With DFT (r2SCAN), we obtain for La on Al's site next to Mg on Al's site in alpha-Al2O3 [R-3c] (charge -1) a Bader charge of O (one atom 1.3 Å from the defect's centre) of -1.54 e, a Bader charge of O (one atom 1.8 Å from the defect's centre) of -1.65 e, a Bader charge of O (one atom 2.1 Å from the defect's centre) of -1.66 e, a Bader charge of Al (one atom 2.4 Å from the defect's centre) of 2.51 e, a Bader charge of O (one atom 2.6 Å from the defect's centre) of -1.67 e and a Bader charge of O (one atom 2.7 Å from the defect's centre, the lower in value of 2 sorts there) of -1.66 e.
With r2SCAN on r2SCAN+rVV10 geometries, we obtain for a surface O atom (bonded to Si, and to Al of the adsorbate; 1.3 Å below the adsorbate-free surface's top heavy atom) beside reacted AlMe3 (split into C2H6Al (on O) and C2H6 (with CH3 from the slab, with no bond to the surface)) on α-cristobalite SiO2(101) slab carrying 4.9 OCH3 per nm² of surface (θ = 0.61 nm⁻²) (remark: other products may be lower) a Bader charge of O (ground state) of -1.63 e and a Bader charge of O (with the core hole, counting its charge) of -0.90 e.